Computed values

Q: What does r2SCAN+rVV10 and r2SCAN give for ordered CdTe$_{0.25}$Se$_{0.75}$ [P-43m]?
A: The max. thickness-shear k² is 1.7 %, the highest e$_{31}$,f under substrate clamping is 0.20 C/m2 and the maximum harvesting FOM (e$_{31}$,f)²/(ε_0ε_r) is 0.4 GPa.

Task: estimate the r²SCAN result for BaGaAlO$_4$ [C2].
Answer: max. thickness-shear k² 6.6 %, highest e$_{31}$,f under substrate clamping 0.70 C/m2 and maximum harvesting FOM (e$_{31}$,f)²/(ε_0ε_r) 4.2 GPa

Task: estimate the r²SCAN result for Zn$_3$GaB$_6$PO$_{12}$ [R3m].
Answer: max. thickness-shear k² 0.3 %, highest e$_{31}$,f under substrate clamping 0.17 C/m2 and maximum harvesting FOM (e$_{31}$,f)²/(ε_0ε_r) 0.4 GPa

Q: What does r2SCAN+rVV10 and r2SCAN give for tungsten ditelluride (WTe$_2$) [R3m]?
A: The max. thickness-shear k² is 2.0 %, the highest e$_{31}$,f under substrate clamping is 0.50 C/m2 and the maximum harvesting FOM (e$_{31}$,f)²/(ε_0ε_r) is 1.5 GPa.

Task: estimate the r2SCAN+rVV10 and r2SCAN result for ordered In$_{0.2}$Al$_{0.8}$Sb [Imm2].
Answer: max. thickness-shear k² 0.2 %, highest e$_{31}$,f under substrate clamping 0.09 C/m2 and maximum harvesting FOM (e$_{31}$,f)²/(ε_0ε_r) 0.1 GPa

Q: What does r2SCAN+U and PBEsol+U give for Bi$_{12}$MnO$_{20}$ [C2]?
A: The max. thickness-shear k² is 12.3 %, the highest e$_{31}$,f under substrate clamping is 1.58 C/m2 and the maximum harvesting FOM (e$_{31}$,f)²/(ε_0ε_r) is 6.1 GPa.

Q: What does r2SCAN and PBEsol+U give for NiAsF [P21]?
A: The max. thickness-shear k² is 0.4 %, the highest e$_{31}$,f under substrate clamping is 0.47 C/m2 and the maximum harvesting FOM (e$_{31}$,f)²/(ε_0ε_r) is 0.47 GPa.

Task: estimate the r²SCAN result for Na$_2$MgSiO$_4$ [Pc].
Answer: max. thickness-shear k² 17.9 %, highest e$_{31}$,f under substrate clamping 0.89 C/m2 and maximum harvesting FOM (e$_{31}$,f)²/(ε_0ε_r) 14.0 GPa

Q: What does r2SCAN+rVV10 and r2SCAN give for MgSnAsP [Cc]?
A: The max. thickness-shear k² is 0.4 %, the highest e$_{31}$,f under substrate clamping is 0.15 C/m2 and the maximum harvesting FOM (e$_{31}$,f)²/(ε_0ε_r) is 0.2 GPa.

Q: What does r2SCAN+rVV10 and r2SCAN give for Sr$_9$As$_4$S$_{15}$ [R3m]?
A: The max. thickness-shear k² is 2.7 %, the highest e$_{31}$,f under substrate clamping is 0.26 C/m2 and the maximum harvesting FOM (e$_{31}$,f)²/(ε_0ε_r) is 0.78 GPa.

Q: What does r²SCAN give for Li2PO2N [Cmc21]?
A: The max. thickness-shear k² is 5.0 %, the highest e$_{31}$,f under substrate clamping is 0.61 C/m2 and the maximum harvesting FOM (e$_{31}$,f)²/(ε_0ε_r) is 5.2 GPa.

Task: estimate the r²SCAN result for CaBiO3 [R3].
Answer: max. thickness-shear k² 7.5 %, highest e$_{31}$,f under substrate clamping 1.03 C/m2 and maximum harvesting FOM (e$_{31}$,f)²/(ε_0ε_r) 4.7 GPa

Task: estimate the r²SCAN result for SrO$_3$ [Aea2].
Answer: max. thickness-shear k² 19.6 %, highest e$_{31}$,f under substrate clamping 0.95 C/m2 and maximum harvesting FOM (e$_{31}$,f)²/(ε_0ε_r) 15.0 GPa

Task: estimate the r2SCAN+rVV10 and HSE06 result for Gd(NO3)(OH)2 [P21].
Answer: max. thickness-shear k² 1.7 %, highest e$_{31}$,f under substrate clamping 0.27 C/m2 and maximum harvesting FOM (e$_{31}$,f)²/(ε_0ε_r) 0.96 GPa

Q: What does r2SCAN+U and HSE06 give for orthorhombic lithium hexafluoroferrate?
A: The max. thickness-shear k² is 1.0 %, the highest e$_{31}$,f under substrate clamping is 0.18 C/m2 and the maximum harvesting FOM (e$_{31}$,f)²/(ε_0ε_r) is 0.38 GPa.

Q: What does r2SCAN and PBEsol+U give for wurtz-kesterite Li$_2$CoSnS$_4$?
A: The max. thickness-shear k² is 1.6 %, the highest e$_{31}$,f under substrate clamping is 0.21 C/m2 and the maximum harvesting FOM (e$_{31}$,f)²/(ε_0ε_r) is 0.61 GPa.